First-principles data

Crystal, Symmetry, Case, Functional, Remark, Result
YAG (Y3Al5O12), Ia-3d, "K on Al's site, on the 16a site with 6 O neighbours at a mean 1.92 Å", DD-RSH-CAM, a further charge may be stable, most positive stable charge state 3 e
YAl3N4, Cm, "Bi on Al's site, an ordered alloy, on the 2a site with 4 N neighbours at a mean 1.96 Å", r2SCAN with HSE06 band edges, a further charge may be stable, most positive stable charge state 2 e; lowest stable charge state q -2 e
ordered Mg0.5Zn0.5O, No. 26, "Co interstitial defect (Co_i), alloy with an ordered atomic arrangement", DD-RSH-CAM, a lower state may be missing; a further charge may be stable; this method missed its lab check, most positive stable charge state 3 e; lowest stable charge state q 0.00 e
MgZn7Se8, F-43m, "In on Mg's site, an ordered alloy", r2SCAN with HSE06 band edges, this method missed its lab check, most positive stable charge state 1 e; lowest stable charge state q 0.00 e
Ga7AlAs8, F-43m, "C on Al's site, an ordered alloy", DD-RSH-CAM, this method missed its lab check, most positive stable charge state 1 e; lowest stable charge state q -1 e
CdI2-type hafnium disulphide, -, Ir substituting for Hf (Ir_Hf), HSE06, a further charge may be stable, most positive stable charge state 0.00 e; lowest stable charge state q -1 e
BiSbTe3, P2/m, "Li on Sb's site, an ordered alloy", r2SCAN+rVV10 with HSE06 band edges, a further charge may be stable; this method missed its lab check, most positive stable charge state 0.00 e; lowest stable charge state q -2 e
ordered In0.25Al0.75As, No. 215, "B interstitial defect (B_i), alloy with an ordered atomic arrangement", DD-RSH-CAM, a charge may not be stable; a lower state may be missing; a further charge may be stable; this method missed its lab check, most positive stable charge state 3 e
luzonite Ga0.75Al0.25As, No. 215, "Ge substituting for Al (Ge_Al), alloy with an ordered atomic arrangement", DD-RSH-CAM, this method missed its lab check, most positive stable charge state 1 e; lowest stable charge state q 0.00 e
ordered Hf0.5Zr0.5O2, No. 2, "In substituting for Hf (In_Hf), alloy with an ordered atomic arrangement", DD-RSH-CAM, a further charge may be stable; this method missed its lab check, most positive stable charge state 1 e
rutile germania, -, N interstitial defect (N_i), DD-RSH-CAM, a lower state may be missing; a further charge may be stable; this method missed its lab check, most positive stable charge state 3 e
ferroelectric LiTaO3, R3c, Br on O's site, DD-RSH-CAM, a further charge may be stable; this method missed its lab check, most positive stable charge state 5 e; lowest stable charge state q 0.00 e